Computed values

## SrSnBr2I2 in R3m, No. 160
rev-vdW-DF2 results
conduction-band effective mass: 0.40 mₑ

## ordered Mg0.5Zn0.5S0.75Se0.25 in Amm2, No. 38, -1% biaxial strain in the (100) plane
PBE results
conduction-band effective mass: 0.20 mₑ

## AgInPCl in P3m1, No. 156
LAK results
conduction-band effective mass: 0.17 mₑ

## cubic perovskite rubidium lead trichloride in Pm-3m, No. 221, at 2 GPa
PBE results
conduction-band effective mass: 0.25 mₑ

## Si2GeO6 in C2, No. 5
PBE results
conduction-band effective mass: 0.55 mₑ

## Hf3SnO8 in I-42m, No. 121
LDA results
conduction-band effective mass: 0.71 mₑ

## AgBiNb4O12 in P-1, No. 2
PBE results
conduction-band effective mass: 3.59 mₑ

## Hf2GeSiO8 in I-4
PBEsol results
conduction-band effective mass: 1.19 mₑ

## In2AlPAs2 in Imm2, No. 44
rev-vdW-DF2 results
remark: doubtful: the gap is so narrow that the bands may be inverted
conduction-band effective mass: 0.03 mₑ

## Ag2MgGeS4 in Ama2, No. 40
PBEsol results
conduction-band effective mass: 0.16 mₑ

## rock salt rubidium hydride, +1.5% biaxial strain in the (001) plane
vdW-DF-cx results
remark: doubtful: the differences between the cells may be largely numerical noise or rounding
conduction-band effective mass: 0.44 mₑ

## InAl3N4 in P3m1, at 10 GPa
PBE+D3(BJ) results
conduction-band effective mass: 0.34 mₑ

## tetragonal LLTO (LiLaTi2O6)
PBE results
remark: doubtful
conduction-band effective mass: 0.64 mₑ

## HfSn2TiO8 in C2/m
PBEsol results
conduction-band effective mass: 0.51 mₑ

## GeSi2N4 in Pm, No. 6, -2% biaxial strain in the (100) plane
RPBE results
conduction-band effective mass: 0.44 mₑ

## Sc2In3Al2N7 in R3m, No. 160, +1% uniaxial strain along [0001]
PBEsol results
conduction-band effective mass: 0.50 mₑ

## strontium monoxide in Fm-3m, No. 225, on the lattice of BaO
PBE results
conduction-band effective mass: 0.31 mₑ
measured: unstrained SrO (phase not stated): electron mass 0.54 m_e (600 to 700 K, Hall mobility)

## GeZrO3 in Amm2, No. 38, on the lattice of GeSnO3
PBEsol results
conduction-band effective mass: 0.50 mₑ

## ordered Y3Sc0.5In0.5N4 in P2/m, No. 10, +1% biaxial strain in the (001) plane
PBE results
conduction-band effective mass: 0.25 mₑ

## GaAlO3 in Cm, No. 8, -0.8% biaxial strain in the (001) plane
PBE results
conduction-band effective mass: 0.31 mₑ

## 2H-tungsten(IV) selenide, +0.75% biaxial strain in the (0001) plane
LDA results
conduction-band effective mass: 0.47 mₑ

## Al3P2As in P3m1, No. 156
PBE+D3(BJ) results
conduction-band effective mass: 0.33 mₑ

## ordered Cd0.25Zn0.75O in I-42m, No. 121, on the lattice of MgZn3O4
r²SCAN results
conduction-band effective mass: 0.14 mₑ

## cubic double perovskite barium yttrium niobate
rev-vdW-DF2 results
remark: doubtful
conduction-band effective mass: 0.64 mₑ

## half-Heusler lithium zinc phosphide
revPBE results
remark: doubtful
conduction-band effective mass: 0.13 mₑ

## ordered In0.5Al0.5Sb0.25As0.75 in R3m, No. 160
PBE results
remark: doubtful: the gap is so narrow that the bands may be inverted
conduction-band effective mass: 0.04 mₑ

## LiLa4AuO8 in Cmmm, No. 65, +1.5% uniaxial strain along [001]
PBE results
conduction-band effective mass: 1.25 mₑ

## Na3VP2Cl2 in Fmm2
PBE results
remark: doubtful
conduction-band effective mass: 3.46 mₑ

## Ge2Si in Imm2, No. 44, at 2 GPa
PBE results
remark: doubtful
conduction-band effective mass: 0.19 mₑ

## 4H-carborundum in P63mc, No. 186, +1% uniaxial strain along [0001]
PBE results
conduction-band effective mass: 0.35 mₑ
measured: unstrained SiC (4H, P63mc): electron mass 0.36 m_e (conductivity)

## ordered Ge0.2Si0.8C in I-4, No. 82
LDA results
remark: doubtful
conduction-band effective mass: 0.28 mₑ

## Y9Sc2InN12 in C2/m, No. 12
RPBE results
remark: doubtful
conduction-band effective mass: 0.25 mₑ